Simulation summary

According to rVV10, CrPd₂Ag [P4/mmm, no. 123] (remark: without LO-TO splitting) has a highest Γ-point phonon frequency of 209 cm⁻¹. At the r2SCAN+rVV10 level, LiNbO3-type MgTiO₃ shows a mh* (harmonic average over directions) of 1.946 mₑ. According to r2SCAN+SOC, RhPtAgAl [F-43m] (at 5 GPa) has a cell volume per atom of 14.7 Å^3/atom. According to WC, ErPdAs [F4̄3m, no. 216] (at the lattice parameters of ErPdSb) has a magnetic moment of 0.89 μB per atom. According to SevenNet-l3i5 (machine-learned potential), CrNi₃Se₂S₂ [Cmm2, no. 35] has a wavenumber of the lowest-lying optical phonon at the Brillouin zone centre (negative if imaginary) of 64.26 cm⁻¹. At the PBEsol+DMFT level, Fe₁₂NiPd₃ [Pm3̄m, no. 221] shows a largest persistent d-electron local moment in the paramagnet of 2.509 Bohr magnetons and a largest instantaneous d-shell magnetic moment of 2.740 Bohr magnetons. At the DFT (r2SCAN) level, Cu6Hf2TaAs6 [P-31m] shows a DOS within ~0.4 eV of EF of 0.338 states/eV per atom. According to rev-vdW-DF2, VCrPt₂ [P4/mmm, no. 123] (remark: doubtful: it includes the strain energy of another functional's geometry) has a ΔHf of -0.34 eV atom⁻¹.